Calculated properties

formula  symmetry  case  lab value  functional  remark  result
Sr2FeNiO6  P4/mmm  -  -  rSCAN  -  DOS within ~0.2 eV of E_F 0.358 states/eV per atom; maximum local spin moment 3.193 Bohr magnetons
body-centered cubic molybdenum  -  -  -  DFT-PBEsol  -  DOS within ~0.2 eV of E_F 0.618 states/eV per atom; average Fermi velocity 8.006 10⁵ m/s
HfMoS4  Cm  -  -  DFT (LDA)  -  DOS within ~0.2 eV of E_F 0.510 states/eV per atom
PbGe5C2  P3m1  -  -  optB86b-vdW  -  DOS within ~0.2 eV of E_F 0.219 states/eV per atom
tantalum(III) nitride (TaN)  P-62m  (0001) plane strained biaxially by -3%  -  DFT (r2SCAN)  doubtful  DOS within ~0.2 eV of E_F 0.079 states/eV per atom
WMo2C3  P-6m2  P = 9 GPa  -  DFT (r2SCAN)  -  DOS within ~0.2 eV of E_F 0.175 states/eV per atom
Hf2Ti3N5  C2/m  +2.25% uniaxial strain along [001], other dimensions held  -  DFT (r2SCAN)  -  DOS within ~0.2 eV of E_F 0.387 states/eV per atom; elastic strain energy 7.176 meV per atom; stress along the uniaxial loading direction (positive for tension) 10.00 GPa
germanium carbide (GeC)  Imm2  -  -  DFT (LDA)  doubtful  DOS within ~0.2 eV of E_F 0.320 states/eV per atom
Sn4PbGe3  P3m1  -  -  AM05  -  DOS within ~0.2 eV of E_F 0.152 states/eV per atom
CoPbH3  Cmcm  (010) plane strained biaxially by +1.2%  -  DFT (LDA)  -  DOS within ~0.2 eV of E_F 0.388 states/eV per atom; elastic strain energy 1.639 meV per atom; mean biaxial stress (tension positive) 2.231 GPa
Mn3Ni  Pm-3m  -  -  DFT-PBE  not the ground state; doubtful  DOS within ~0.2 eV of E_F 1.247 states/eV per atom
La2Pd2Cd  P4/mbm  -  -  DFT-PBE  doubtful  DOS within ~0.2 eV of E_F 0.694 states/eV per atom
Cu2CdSnO4  P-3m1  P = 4 GPa  -  DFT-PBEsol  doubtful  DOS within ~0.2 eV of E_F 0.406 states/eV per atom
Cu3Ga  Pm-3m  -  -  DFT-PBEsol  -  DOS within ~0.2 eV of E_F 0.289 states/eV per atom; average Fermi velocity 10.93 10⁵ m/s
InZnAs  F-43m  in the LiZnAs lattice  -  DFT-PBEsol  -  DOS within ~0.2 eV of E_F 0.265 states/eV per atom; average Fermi velocity 11.22 10⁵ m/s
Ti3C2 MXene  P63/mmc  -  -  DFT-PBE  doubtful  DOS within ~0.2 eV of E_F 0.291 states/eV per atom
ordered GaSb0.75As0.25  P-43m  uniaxial strain ε = -2% along [001]  -  DFT-PBEsol  -  DOS within ~0.2 eV of E_F 0.020 states/eV per atom; elastic strain energy 2.066 meV per atom; stress along the uniaxial loading direction (positive for tension) -1.159 GPa
MnMoSi2  P21  -  -  revPBE  -  DOS within ~0.2 eV of E_F 0.752 states/eV per atom; spin polarization near E_F -1.90 %; maximum local spin moment 1.852 Bohr magnetons
FePd3  P4/mmm  in the FeCo3 lattice  unstrained FePd3 (Cu3Au type, Pm-3m): ordered moment 3.1 μB (for Fe, atomically ordered, neutron diffraction)  revPBE  -  DOS within ~0.2 eV of E_F 0.902 states/eV per atom; average Fermi velocity 4.316 10⁵ m/s; spin polarization near E_F 18.54 %; maximum local spin moment 2.345 Bohr magnetons
RuW7  Im-3m  -  -  DFT (r2SCAN)  -  DOS within ~0.2 eV of E_F 0.693 states/eV per atom
TaVS5  I4mm  P = 1 GPa  -  DFT-PBEsol  -  DOS within ~0.2 eV of E_F 0.568 states/eV per atom
Zn2Si  I41/amd  in the Zn2Ge lattice  -  DFT-PBEsol  -  DOS within ~0.2 eV of E_F 0.395 states/eV per atom
ordered In0.75Al0.25  P4/mmm  -  -  DFT (r2SCAN)  -  DOS within ~0.2 eV of E_F 0.467 states/eV per atom; average Fermi velocity 10.33 10⁵ m/s
Co2Pd  P-6m2  -  -  DFT-PBE  -  DOS within ~0.2 eV of E_F 0.926 states/eV per atom; spin polarization near E_F -68.92 %; maximum local spin moment 1.909 Bohr magnetons
C2Si3  Cm  uniaxial strain ε = -3.6% along [100]  -  DFT-PBEsol  -  DOS within ~0.2 eV of E_F 0.121 states/eV per atom; elastic strain energy 14.51 meV per atom; stress along the uniaxial loading direction (positive for tension) -11.14 GPa
Nb2AlC MAX phase  -  -  -  DFT (LDA)  -  DOS within ~0.2 eV of E_F 0.390 states/eV per atom
aluminium (Al)  Ia-3  P = 2.5 GPa  -  DFT-PBE  -  DOS within ~0.2 eV of E_F 0.642 states/eV per atom
FeZn3C4  Immm  -  -  LAK  -  DOS within ~0.2 eV of E_F 0.319 states/eV per atom
fcc elemental rhodium  -  -  shear modulus 149.19 GPa (298 K, average of experimental values), Young's modulus 378 GPa (fcc, 293 K, dynamic), C11 413 GPa (single crystal), C12 194 GPa (single crystal)  SCAN  -  DOS within ~0.2 eV of E_F 1.192 states/eV per atom; average Fermi velocity 6.536 10⁵ m/s; isotropic shear modulus μ (Hill approximation) 165.3 GPa; VRH Young's modulus 413.8 GPa; single-crystal elastic constant C11 465.4 GPa; single-crystal elastic constant C12 183.1 GPa
AISe (AgInSe2)  R-3m  uniaxial strain ε = +2.4% along [1-100]  -  DFT (LDA)  -  DOS within ~0.2 eV of E_F 0.372 states/eV per atom; average Fermi velocity 4.886 10⁵ m/s
In2SbBi  P4mm  (110) biaxial strain, ε_∥ = +2.4%, ε_⊥ = 0  -  revTPSS  doubtful  DOS within ~0.2 eV of E_F 0.329 states/eV per atom
WNb  Pm-3m  P = 16 GPa  -  DFT (r2SCAN)  -  DOS within ~0.2 eV of E_F 0.506 states/eV per atom; average Fermi velocity 9.257 10⁵ m/s